the gas-phase dissociative electron attachment e⁻ + SnBrI → SnI⁻ + Br was studied in CCSD(T)//ωB97X-D3(BJ) (remark: not checked against measurements), where its thermochemical threshold energy at 0 K equals 1.70 eV.

Within scalar-relativistic r²SCAN, a two-atom system of uncharged B and Ar in free space (lowest electronic state found) is found to have a highest occupied orbital energy (0.7 Å apart) of -3.43 eV, a highest occupied orbital energy (0.8 Å apart) of -3.98 eV, a highest occupied orbital energy (0.9 Å apart) of -3.59 eV, a highest occupied orbital energy (1 Å apart) of -3.49 eV, a highest occupied orbital energy (1.1 Å apart) of -3.50 eV and a highest occupied orbital energy (1.2 Å apart) of -3.53 eV.

Within harmonic transition-state theory on RPBE//rev-vdW-DF2, the reaction Mo(CH3C(CH2)(CH3)N)((CH3)3CN)* → Mo((CH3)3CN)* + CH3C(CH2)(CH3)N* on Si-terminated hexagonal MoSi2(10-11) (remark: the saddle has no imaginary mode on a rigid slab) is found to have a log10 of the forward rate constant in s⁻¹ (200 °C) of 2.0, a log10 of the forward rate constant in s⁻¹ (300 °C) of 3.9, a log10 of the forward rate constant in s⁻¹ (400 °C) of 5.3 and a log10 of the backward rate constant in s⁻¹ (300 °C, per site at unit coverages) of 2.3.

Within HSE06 on r²SCAN geometries (VASP), Be substituting for Ga at the (110) antiphase boundary in gallium(III) arsenide (GaAs) (space group F-43m) (after sliding sideways from the ideal structure, charge -1) (remark: not checked against measurements) is found to have a segregation energy (on the site nearest the fault plane, negative if bound) of 0.277 eV and a segregation energy (on the lowest site near the fault, negative if bound) of -0.006 eV.

an extra Rb atom in organosilicate glass (SiCOH) with CH2 as a quarter of its bridges (charge +1, mean over cells) was studied in r²SCAN+rVV10 on r²SCAN geometries (remark: not checked against measurements; the glass is a bond-switching model), where its barrier to migrate 10 Å from its lowest site equals 1.31 eV.

Within RPBE//rev-vdW-DF2, the reaction CH3OH* → CH2OH* + H* on Al-terminated θ-CuAl2(001) (remark: not checked against measurements) is found to have a reaction energy (each species adsorbed separately) of 0.38 eV.

the first transition state in the aqueous cleavage of the Si-N bond of SiF3-NHSiH3 (a cluster model of silicon nitride) by HF with H3O⁺ (3 further explicit waters, etchant at 1 mol/L, its parts already together, associative path; at this point: Si-F forms and H transfer) was studied in B3LYP-D4/C-PCM (remark: the vibrations don't confirm a saddle), where its Si-N distance (bond to the leaving group) equals 1.670 Å, its magnitude of the imaginary frequency equals 18 cm-1, its Si-F distance (forming bond) equals 2.756 Å and its angle between the forming bond and the bond to the leaving group equals 78 degrees.

Within RPBE//rev-vdW-DF2, the reaction Ni(dmap)2* → Ni(CH3N(CH2)CH2CH(CH3)O)(dmap)* + H* on Ni(111) (dmap: 1-dimethylamino-2-propoxide) (remark: the reactant is unbound in this method, so this means little) is found to have an activation barrier from the adsorbed reactant of 1.14 eV.

AlMe2Cl adsorbed on bare NiSi(010), in the setting Pnma, whose b is the shortest axis (coverage 0.89 per nm², intact) was studied in vdW-DF2 (remark: the thin slab distorts; the surface is metastable, as it has a lower form; at best metastable, as a reacted form is lower in r2SCAN+rVV10), where its shortest bond from adsorbate Al to surface Ni equals 2.54 Å.

gaseous MoF3⁻ (quintet, anion of: molybdenum trifluoride) was studied in ωB97X-D3(BJ) (remark: a ground state's spin is unsure), where its Mo-F distance (center to ligand) equals 1.989 Å, its smallest F-Mo-F angle equals 86 degrees and its largest F-Mo-F angle equals 137 degrees.

Within DD-RSH-CAM, Pt substituting for Zr in tetragonal zirconium dioxide is found to have a distance from the Pt atom to its nearest neighbour, O (charge +3) of 1.93 Å, a displacement of the Pt atom from the lattice site (charge +3) of 0.34 Å, a distance from the Pt atom to its nearest neighbour, O (charge 0) of 1.98 Å, a displacement of the Pt atom from the lattice site (charge 0) of 0.43 Å, a distance from the Pt atom to its nearest neighbour, O (charge -2) of 1.96 Å and a displacement of the Pt atom from the lattice site (charge -2) of 1.12 Å.

Within r²SCAN + T-matrix and Boltzmann transport, Gd substituting for Si in 3C-silicon carbide (charge -1, no free-carrier scattering, 1e20 defects/cm³) (remark: this method missed its lab check on dopants that give free carriers) is found to have a mean phonon-defect scattering rate from the mass change alone (2 THz) of 2.0 ns⁻¹, a mean phonon-defect scattering rate from the mass change alone (3 THz) of 20 ns⁻¹, a mean phonon-defect scattering rate from the mass change alone (4 THz) of 260 ns⁻¹, a mean phonon-defect scattering rate from the mass change alone (6 THz) of 180 ns⁻¹, a mean phonon-defect scattering rate from the mass change alone (8 THz) of 70 ns⁻¹ and a mean phonon-defect scattering rate from the mass change alone (12 THz) of 61 ns⁻¹.

the reaction Ru(C6H6)(chd)* → Ru(chd)* + C6H6* on Ru(0001) precovered with 7.5 O per nm² (1.59 nm² cell, chd: 1,3-cyclohexadiene) was studied in r²SCAN+rVV10//rev-vdW-DF2 (remark: the same calculation in rev-vdW-DF2 missed its lab check on clean surfaces' barriers; the clean surface's value is doubtful; DFT didn't follow the whole path; the saddle is mainly another motion than the bond's breaking), where its energy of the transition state less that on the clean surface, both relative to the gas equals 0.51 eV.

Diffusion of interstitial Ga in alpha-quartz silicon dioxide (path: the lowest for long-range travel along one line, charge +1) was studied in DFT (r2SCAN) (remark: not checked against measurements), where its migration barrier equals 0.04 eV, its migration volume (positive if pressure raises the barrier) equals 0.4 Å³, its slope of the migration barrier with tensile biaxial strain in the (001) plane equals -4 meV/%, its slope of the migration barrier with tensile strain under uniaxial stress along [100] (minimum over orientations) equals -49 meV/% and its slope of the migration barrier with tensile strain under uniaxial stress along [100] (maximum over orientations) equals 31 meV/%.

Within ωB97M(2)//PBE0-D3(BJ), the gas-phase reaction [Y(OEt)3]2 → 2 Y(OEt)3 (remark: not checked against measurements) is found to have a dissociation enthalpy at 298 K of 275.7 kJ/mol.

the aqueous half-reaction [RuO3(OH)(H2O)]⁻ + H2O + 2 H⁺ + 2 e⁻ ⇌ [Ru(OH)5(H2O)]⁻ was studied in ωB97M-V/SMD//B3LYP-D4 with no outer waters (remark: this method missed its lab check; the method's mean absolute error on like measurements is 0.49 V), where its standard reduction potential vs SHE equals 1.14 V.